First-principles data

Bis(tert-butylimido)bis(dimethylamido)molybdenum adsorbed on amorphous TiO2 film surface with an areal OH density of 4.1/nm² (1.46 nm² periodic slab model) was studied in transition-state theory on r2SCAN+rVV10 (remark: not checked against measurements; one patch of a glass that a learned potential made), where its Arrhenius activation energy of molecular desorption (250 °C) equals 1.69 eV, its log10 of the prefactor of molecular desorption in s⁻¹ (250 °C) equals 24.5, its log10 of the rate constant of molecular desorption in s⁻¹ (150 °C) equals 4.4, its log10 of the rate constant of molecular desorption in s⁻¹ (250 °C) equals 8.2, its log10 of the rate constant of molecular desorption in s⁻¹ (350 °C) equals 10.8 and its log10 of the rate constant of molecular desorption in s⁻¹ (450 °C) equals 12.7.
Within transition-state theory on r2SCAN+rVV10, tetrakis(dimethylamido)hafnium adsorbed on a full inhibitor layer of 1,3-diisopropylimidazol-2-ylidene (bound by IiPr → C9H15N2* + ½ H2; 1.3 per nm²), less one molecule per cell, on clean W(110) surface (1.48 nm² periodic slab model) (remark: not checked against measurements; with estimated vibrations) is found to have a Arrhenius activation energy of molecular desorption (250 °C) of 2.97 eV, a log10 of the prefactor of molecular desorption in s⁻¹ (250 °C) of 23.7, a log10 of the rate constant of molecular desorption in s⁻¹ (150 °C) of -11.7, a log10 of the rate constant of molecular desorption in s⁻¹ (250 °C) of -4.9 and a log10 of the rate constant of molecular desorption in s⁻¹ (350 °C) of -0.3.
Within transition-state theory on optB88-vdW//r2SCAN+rVV10, tetrakis(dimethylamido)titanium adsorbed on a full inhibitor layer of acetic acid (bound by AcOH + OH* → C2H3O2* + H2O; 3.4 per nm²) on amorphous SiO2 film surface with an areal OH density of 4.1/nm² (1.45 nm² periodic slab model) (remark: not checked against measurements; one patch of a glass that a learned potential made; the slab has a lower form; with estimated vibrations) is found to have a Arrhenius activation energy of molecular desorption (250 °C) of 0.87 eV, a log10 of the rate constant of molecular desorption in s⁻¹ (150 °C) of 8.5, a log10 of the rate constant of molecular desorption in s⁻¹ (250 °C) of 10.5 and a log10 of the rate constant of molecular desorption in s⁻¹ (350 °C) of 11.8.
Within transition-state theory on r2SCAN+rVV10, bis(ethylcyclopentadienyl)ruthenium adsorbed on a full inhibitor layer of hexafluoroacetylacetone (enol) (bound by Hhfac + NH2* → C5HO2F6* + NH3; 1.7 per nm²), less one molecule per cell, on amorphous Si3N4 surface with 4.3 NH2 nm⁻² and 4.3 NH nm⁻² (1.16 nm² periodic slab model) (remark: not checked against measurements; one patch of a glass that a learned potential made; the slab has a lower form; with estimated vibrations) is found to have a Arrhenius activation energy of molecular desorption (250 °C) of 1.12 eV, a log10 of the prefactor of molecular desorption in s⁻¹ (250 °C) of 18.2, a log10 of the rate constant of molecular desorption in s⁻¹ (150 °C) of 4.9, a log10 of the rate constant of molecular desorption in s⁻¹ (250 °C) of 7.4 and a log10 of the rate constant of molecular desorption in s⁻¹ (350 °C) of 9.2.
MoCl5 adsorbed on a full inhibitor layer of imidazole (bound by imidazole → C3H3N2* + ½ H2; 5.9 per nm²) on clean Mo(110) surface (1.54 nm² periodic slab model) was studied in transition-state theory on rev-vdW-DF2//r2SCAN+rVV10 (remark: not checked against measurements; each molecule is taken to wait as the bound ion; the adsorbed precursor is ionized, so this holds only at about one per cell; with estimated vibrations), where its Arrhenius activation energy of molecular desorption (400 °C) equals 3.09 eV, its log10 of the rate constant of molecular desorption in s⁻¹ (250 °C) equals -13.0, its log10 of the rate constant of molecular desorption in s⁻¹ (400 °C) equals -6.3 and its log10 of the rate constant of molecular desorption in s⁻¹ (550 °C) equals -2.1.
Within transition-state theory on optB88-vdW//r2SCAN+rVV10, bis(ethylcyclopentadienyl)ruthenium adsorbed on 4H-SiC(0001), with one H on each top Si atom (0.98 nm² cell) (remark: not checked against measurements; crowded by its periodic images; on the hexagonally stacked one of this polytype's two terraces) is found to have a Arrhenius activation energy of molecular desorption (250 °C) of 0.78 eV, a log10 of the rate constant of molecular desorption in s⁻¹ (150 °C) of 7.5, a log10 of the rate constant of molecular desorption in s⁻¹ (250 °C) of 9.3, a log10 of the rate constant of molecular desorption in s⁻¹ (350 °C) of 10.5 and a log10 of the rate constant of molecular desorption in s⁻¹ (450 °C) of 11.3.
Tetrakis(dimethylamido)zirconium adsorbed on amorphous Al2O3 film surface with an areal OH density of 7.2/nm² (1.11 nm² periodic slab model) was studied in transition-state theory on HSE06-D3(BJ)//r2SCAN+rVV10 (remark: not checked against measurements; crowded by its periodic images; includes a surface proton's move; one patch of a glass that a learned potential made; the slab has a lower form), where its Arrhenius activation energy of molecular desorption (250 °C) equals 2.00 eV, its log10 of the rate constant of molecular desorption in s⁻¹ (150 °C) equals 0.0, its log10 of the rate constant of molecular desorption in s⁻¹ (250 °C) equals 4.6, its log10 of the rate constant of molecular desorption in s⁻¹ (350 °C) equals 7.7 and its log10 of the rate constant of molecular desorption in s⁻¹ (450 °C) equals 9.9.
Pivalic acid adsorbed on amorphous HfO2 film surface with an areal OH density of 6.7/nm² (1.19 nm² periodic slab model) was studied in transition-state theory on r2SCAN+rVV10 (remark: not checked against measurements; one patch of a glass that a learned potential made), where its Arrhenius activation energy of molecular desorption (250 °C) equals 1.50 eV, its log10 of the prefactor of molecular desorption in s⁻¹ (250 °C) equals 18.2, its log10 of the rate constant of molecular desorption in s⁻¹ (150 °C) equals 0.2, its log10 of the rate constant of molecular desorption in s⁻¹ (250 °C) equals 3.7, its log10 of the rate constant of molecular desorption in s⁻¹ (350 °C) equals 6.0 and its log10 of the rate constant of molecular desorption in s⁻¹ (450 °C) equals 7.6.
Within transition-state theory on r2SCAN+rVV10, MoOCl4 adsorbed on AlN(0001), with NH2 on three in four of the top Al atoms and NH3 on the rest (1.00 nm² cell) (remark: not checked against measurements; an electron probably moves on adsorption; the adsorbed molecule is an ion; the polar slab has an unscreened field) is found to have a Arrhenius activation energy of molecular desorption (250 °C) of 0.76 eV, a log10 of the prefactor of molecular desorption in s⁻¹ (250 °C) of 16.6, a log10 of the rate constant of molecular desorption in s⁻¹ (150 °C) of 7.6, a log10 of the rate constant of molecular desorption in s⁻¹ (250 °C) of 9.3, a log10 of the rate constant of molecular desorption in s⁻¹ (350 °C) of 10.5 and a log10 of the rate constant of molecular desorption in s⁻¹ (450 °C) of 11.3.
(1,3-cyclohexadiene)(p-cymene)ruthenium adsorbed on H/Si(100)-(2×1) at one H per dimer atom (1.18 nm² periodic slab model) was studied in transition-state theory on optB88-vdW//r2SCAN+rVV10 (remark: not checked against measurements; crowded by its periodic images), where its Arrhenius activation energy of molecular desorption (250 °C) equals 0.92 eV, its log10 of the rate constant of molecular desorption in s⁻¹ (150 °C) equals 7.3, its log10 of the rate constant of molecular desorption in s⁻¹ (250 °C) equals 9.4, its log10 of the rate constant of molecular desorption in s⁻¹ (350 °C) equals 10.8 and its log10 of the rate constant of molecular desorption in s⁻¹ (450 °C) equals 11.8.
Butyltrihydroxysilane adsorbed on clean Cu(111) surface (0.88 nm² periodic slab model) was studied in transition-state theory on rev-vdW-DF2//r2SCAN+rVV10 (remark: this method missed its lab check on desorption; crowded by its periodic images), where its Arrhenius activation energy of molecular desorption (250 °C) equals 0.77 eV, its log10 of the rate constant of molecular desorption in s⁻¹ (150 °C) equals 9.0, its log10 of the rate constant of molecular desorption in s⁻¹ (250 °C) equals 10.7, its log10 of the rate constant of molecular desorption in s⁻¹ (350 °C) equals 11.9 and its log10 of the rate constant of molecular desorption in s⁻¹ (450 °C) equals 12.7.
(dimethylamino)trimethylsilane adsorbed on amorphous MoO3 with an OH density of 4.1 nm⁻², as a model of native Mo oxide (1.46 nm² periodic slab model) was studied in transition-state theory on HSE06-D3(BJ)//r2SCAN+rVV10 (remark: not checked against measurements; a lower, reacted state exists; an electron probably moves on adsorption; one patch of a glass that a learned potential made; the adsorbed molecule is an ion), where its Arrhenius activation energy of molecular desorption (250 °C) equals 0.58 eV, its log10 of the rate constant of molecular desorption in s⁻¹ (150 °C) equals 10.6, its log10 of the rate constant of molecular desorption in s⁻¹ (250 °C) equals 12.0 and its log10 of the rate constant of molecular desorption in s⁻¹ (350 °C) equals 12.9.
Within transition-state theory on optB88-vdW//r2SCAN+rVV10, (benzene)(1,3-cyclohexadiene)ruthenium adsorbed on a full inhibitor layer of acetic acid (bound by AcOH → C2H3O2* + ½ H2; 5.6 per nm²), less one molecule per cell, on TiN(100) (clean surface) (1.78 nm² periodic slab model) (remark: not checked against measurements; its electronic state is in doubt; with estimated vibrations) is found to have a Arrhenius activation energy of molecular desorption (250 °C) of 1.12 eV, a log10 of the rate constant of molecular desorption in s⁻¹ (150 °C) of 4.5, a log10 of the rate constant of molecular desorption in s⁻¹ (250 °C) of 7.1 and a log10 of the rate constant of molecular desorption in s⁻¹ (350 °C) of 8.8.
Tetrakis(dimethylamido)hafnium adsorbed on a full inhibitor layer of HCOOH (bound by HCOOH → CHO2* + ½ H2; 7.6 per nm²) on bare Ru(0001) (1.57 nm² cell) was studied in transition-state theory on optB88-vdW//r2SCAN+rVV10 (remark: not checked against measurements; with estimated vibrations), where its Arrhenius activation energy of molecular desorption (250 °C) equals 1.00 eV, its log10 of the rate constant of molecular desorption in s⁻¹ (150 °C) equals 7.1, its log10 of the rate constant of molecular desorption in s⁻¹ (250 °C) equals 9.5 and its log10 of the rate constant of molecular desorption in s⁻¹ (350 °C) equals 11.0.
3-hexyne adsorbed on amorphous WO3 with 4.1 OH/nm² (model of the native oxide on W) (1.46 nm² periodic slab model) was studied in transition-state theory on HSE06-D3(BJ)//r2SCAN+rVV10 (remark: not checked against measurements; one patch of a glass that a learned potential made), where its Arrhenius activation energy of molecular desorption (250 °C) equals 0.72 eV, its log10 of the rate constant of molecular desorption in s⁻¹ (150 °C) equals 8.3, its log10 of the rate constant of molecular desorption in s⁻¹ (250 °C) equals 10.0, its log10 of the rate constant of molecular desorption in s⁻¹ (350 °C) equals 11.1 and its log10 of the rate constant of molecular desorption in s⁻¹ (450 °C) equals 11.8.